Compound & Space group & System & Theory & Remark & Result \\
\hline
TiRhAl5 & P4/mmm & - & GGA-PBEsol & - & density of states within about 0.2 eV of the Fermi energy 0.392 states/eV per atom; Voigt–Reuss–Hill shear modulus 68.89 GPa; aggregate Young's modulus Y (VRH) 173.8 GPa; elastic constant C$_{11}$ 224.4 GPa; elastic constant C$_{12}$ 50.70 GPa; elastic constant C$_{13}$ 81.40 GPa \\
hexagonal BaNi$_{3}$Ag$_{2}$ & #191 & - & r²SCAN & - & density of states within about 0.2 eV of the Fermi energy 0.908 states/eV per atom \\
orthorhombic W$_{3}$MoC$_{4}$ & #25 & - & r²SCAN & - & density of states within about 0.2 eV of the Fermi energy 0.156 states/eV per atom \\
orthorhombic V$_{2}$Co$_{3}$Ni & #65 & at 10 GPa & GGA-PBEsol & - & density of states within about 0.2 eV of the Fermi energy 1.116 states/eV per atom \\
monoclinic ZrTaTiSi$_{6}$ & #3 & - & HISS+SOC & - & density of states within about 0.2 eV of the Fermi energy 0.219 states/eV per atom \\
rhombohedral CrZrCN & #160 & - & r²SCAN & not the ground state & density of states within about 0.2 eV of the Fermi energy 0.263 states/eV per atom; average v$_{F}$ 3.882 10⁵ m/s; spin polarisation in the vicinity of the Fermi level 57.71 %; maximum atom-resolved spin moment 2.522 Bohr magnetons \\
tetragonal TiPt$_{4}$Al$_{3}$ & #139 & in the unit cell of TiRu$_{4}$Al$_{3}$ & r²SCAN+SOC & - & density of states within about 0.2 eV of the Fermi energy 0.391 states/eV per atom \\
PbSi3Ge4 & P3m1 & - & r²SCAN+SOC & - & density of states within about 0.2 eV of the Fermi energy 0.133 states/eV per atom \\
tetragonal Si$_{5}$C$_{3}$Ge$_{2}$ & #119 & -1.6% biaxial strain parallel to (001) & HSE06 & - & density of states within about 0.2 eV of the Fermi energy 0.141 states/eV per atom; mean biaxial stress (tension positive) -2.642 GPa \\
tetragonal ScTi$_{2}$PtN & #140 & - & rSCAN & doubtful: the average over energy may be far from the value at the Fermi level itself, and can even change the other way & density of states within about 0.2 eV of the Fermi energy 0.380 states/eV per atom \\
monoclinic In$_{8}$SnPb & #12 & - & r²SCAN+SOC & - & density of states within about 0.2 eV of the Fermi energy 0.425 states/eV per atom \\
cubic Mo$_{6}$IrAl & #200 & - & GGA-PBEsol & doubtful & density of states within about 0.2 eV of the Fermi energy 1.042 states/eV per atom \\
MgLaGe2 & P4/mmm & on the lattice of MgLaSn2 & GGA-PBEsol & - & density of states within about 0.2 eV of the Fermi energy 0.580 states/eV per atom; average v$_{F}$ 6.328 10⁵ m/s \\
hexagonal HfZrAsP & #187 & - & GGA-PBEsol & - & density of states within about 0.2 eV of the Fermi energy 0.247 states/eV per atom; Voigt–Reuss–Hill shear modulus 82.23 GPa; aggregate Young's modulus Y (VRH) 207.0 GPa; elastic constant C$_{11}$ 211.1 GPa; elastic constant C$_{12}$ 97.99 GPa; elastic constant C$_{13}$ 106.4 GPa \\
orthorhombic CuSbS & #31 & - & GAM & - & density of states within about 0.2 eV of the Fermi energy 0.325 states/eV per atom \\
trigonal LaSn$_{2}$Ge$_{2}$ & #164 & - & optB88-vdW & - & density of states within about 0.2 eV of the Fermi energy 0.609 states/eV per atom \\
orthorhombic Cu$_{2}$SiSe$_{3}$ & #44 & at 2 GPa & optB86b-vdW & - & density of states within about 0.2 eV of the Fermi energy 0.104 states/eV per atom \\
orthorhombic HgSnSe & #67 & at 3 GPa & GGA-PBEsol & - & density of states within about 0.2 eV of the Fermi energy 0.141 states/eV per atom \\
HfAu5 & P-62m & - & OFR2 & - & density of states within about 0.2 eV of the Fermi energy 0.517 states/eV per atom \\
tetragonal Mg$_{4}$AuAl & #97 & - & BLYP+SOC & - & density of states within about 0.2 eV of the Fermi energy 0.409 states/eV per atom \\
infinite-layer SrCuO$_{2}$ & #123 & - & HSE06 & - & density of states within about 0.2 eV of the Fermi energy 0.139 states/eV per atom \\
SrCaPt3Zn & R3m & at 10 GPa & HSE06 & - & density of states within about 0.2 eV of the Fermi energy 0.210 states/eV per atom \\
tetragonal MgScTi$_{2}$N & #123 & - & GGA-PBEsol & - & density of states within about 0.2 eV of the Fermi energy 0.605 states/eV per atom; Voigt–Reuss–Hill shear modulus 90.93 GPa; aggregate Young's modulus Y (VRH) 221.1 GPa; elastic constant C$_{11}$ 255.0 GPa; elastic constant C$_{12}$ 89.53 GPa; elastic constant C$_{13}$ 58.38 GPa \\
monoclinic Zr$_{2}$CoNi & #11 & +0.5% biaxial strain parallel to (001) & r²SCAN & - & density of states within about 0.2 eV of the Fermi energy 0.816 states/eV per atom; E$_{strain}$ 0.387 meV per atom; mean biaxial stress (tension positive) 0.730 GPa \\